First-principles data

At the HSEsol level, a Sb-on-S substitution in a sheet of SnS<sub>2</sub> (1 in 24) (remark: doubtful) shows an electron affinity χ of 5.97 eV.
At the r2SCAN+rVV10 level, an ultrathin sheet of SiS<sub>2</sub> shows an electron affinity χ of 5.02 eV.
At the HSE level, the (100) face of BaAgBi [P4/nmm] (5.0 Å film) shows an electron affinity χ of 2.46 eV.
At the HISS level, the (100) surface of Rb2N3I [P4/mbm] (15.5 Å film) shows an electron affinity χ of 1.05 eV.
According to LDA+U, the (010) face of MnZnF<sub>4</sub> [P2<sub>1</sub>/c] (9.6 Å film) (remark: not the ground state) has an electron affinity χ of 5.02 eV.
At the HSE level, the (11-20) face of ordered Mg<sub>0.5</sub>Cd<sub>0.5</sub>S<sub>0.75</sub>Te<sub>0.25</sub> [R3m] (6.3 Å film) shows an electron affinity χ of 3.42 eV.
According to HSE, a slab cut parallel to the (100) plane of Sr<sub>2</sub>ZnPAs (about 14 Å thick (on the ordered crystal's own axes)) has an electron affinity χ of 2.31 eV.
At the GGA-PBEsol level, an ultrathin sheet of WSSe [Pmma] (1 layer) shows an electron affinity χ of 3.79 eV.
At the r²SCAN level, the (110) face of MgCd<sub>2</sub>Te<sub>3</sub> [Cmc2<sub>1</sub>] (4.5 Å film) shows an electron affinity χ of 3.05 eV.
At the HSE06+D3(BJ) level, an ultrathin sheet of ordered Hf<sub>0.5</sub>Zr<sub>0.5</sub>SeTe [Pm] (2 layers) (remark: doubtful: this k-mesh is coarse for a metal) shows an electron affinity χ of 4.87 eV.
According to r²SCAN, the (11-20) face of TlAsTe<sub>2</sub> [R3m] (10.4 Å film) has an electron affinity χ of 3.78 eV.
At the HSE12 level, the (100) surface of Cd3Zn3S4Se2 [C2] (6.0 Å film) shows an electron affinity χ of 3.40 eV.
According to r²SCAN, the (11-20) face of ordered Hg<sub>0.75</sub>Zn<sub>0.25</sub>Te [R3m] (6.8 Å film) has an electron affinity χ of 3.99 eV.
According to GGA-PBEsol, the (110) face of ordered Ga<sub>0.5</sub>Al<sub>0.5</sub>Sb [I-42d] (4.3 Å film) has an electron affinity χ of 3.83 eV.
According to HSEsol, the (110) face of Sr<sub>2</sub>HgAsSb [Cmc2<sub>1</sub>] (8.8 Å film) has an electron affinity χ of 2.12 eV.
According to N12-SX, the (010) face of K<sub>2</sub>CaSn<sub>2</sub>S<sub>4</sub> [C2/m] (4.0 Å film) has an electron affinity χ of 2.64 eV.